Mg2CdTeSe2 in Cmc21 by r2SCAN+rVV10 => CBM effective mass 0.19 mₑ
C18H26Lu2N2O20 in P-1 by r2SCAN+rVV10 => CBM effective mass 6.20 mₑ
Cs2SnI2Cl4 in I4/mmm by r2SCAN+rVV10 => CBM effective mass 0.42 mₑ
orthorhombic SnReO4Cl in Pmn21, orthorhombic by r2SCAN+rVV10 => CBM effective mass 3.30 mₑ
tetragonal LiAgInF6 in P42nm, tetragonal by r2SCAN => CBM effective mass 34.00 mₑ
Lu3Mg2CrS8 in R-3m by r2SCAN => CBM effective mass 1.40 mₑ
monoclinic Sr8Mg3FeMo4O24 in C2/m, monoclinic by r2SCAN+U => CBM effective mass 1.60 mₑ
monoclinic K2Ca2IrO6 in C2/m, monoclinic by r2SCAN => CBM effective mass 8.80 mₑ
triclinic C24H27NO6 in P1, triclinic by r2SCAN+rVV10 => CBM effective mass 5.30 mₑ
trigonal LiPbYF6 in P-31c, trigonal by r2SCAN => CBM effective mass 1.10 mₑ
monoclinic Ti3Sn5S12 in Pm, monoclinic by r2SCAN+rVV10 => CBM effective mass 1.30 mₑ
tetragonal BiAuF6 in P41212, tetragonal by r2SCAN => CBM effective mass 31.00 mₑ